Q: What does DFT-PBEsol give for AgIn (P-6m2)?
A: The E_form is 0.00 eV atom⁻¹.

Q: What does PET-MAD-S 1.6 (machine-learned potential) give for titanium tungsten oxide (TiWO5) (I4mm) (remark: without LO-TO splitting)?
A: The maximum zone-center phonon frequency (no LO-TO splitting) is 1023 cm-1.